DFT results

According to revPBE0, Rb2NaKH4 (Cmmm) has a V/N of 24.5 Å^3/atom.